crystal	space group	case	functional	calculated band gap Eg [eV]
Ta2Nb2GeSi	P4mm	on the lattice of Ta2Zr2GeSi	mBEEF	0.0
YFBr2	Immm, no. 71	-	M06-SX	5.3
NiPSe	Pmn2_1, no. 31	-	DFT-PBEsol	0.0
TaMn3Ge2C2	P3m1	-	DFT-HSE06	0.0
ordered In0.75Al0.25P0.75As0.25	R3m, no. 160	-	DFT-HSE06	1.3
thortveitite (scandium disilicate)	C2/m, no. 12	-	DFT-HSE06	6.4
SrAg5Ga	I-4m2, no. 119	-	SCAN	0.0
Ga3NP2	Imm2	+1.6% biaxial strain in the (001) plane	B1WC	1.2
ordered Cd0.8Mg0.2Se	I-4m2, no. 119	-	DFT-HSE06	1.8
Ru2CuNi	P4mm	-	DFT-HSE06	0.0
Sr2MgAlIn2	Cm	+2.25% uniaxial strain along [010]	DFT-r2SCAN	0.0
Mg2ZrO4	Pbam, no. 55	-	vdW-DF-cx	3.9